Computed values

- α-cristobalite SiO₂(101) with a single-silanol density of 4.9 nm⁻², band of the scissor of CH2 bonded to two C (mixed with the bend of CH bonded to two C and Ru; 2 modes per cell) at the reacting site after the step Ru(chd)(CO)3 → Ru(chd)(CO)2* + CO (chd = 1,3-cyclohexadiene), 1.6 nm² cell: rev-vdW-DF2 (remark: not checked against measurements; the product may have lower forms) infrared band strength per cell for out-of-plane polarisation 0.2 km/mol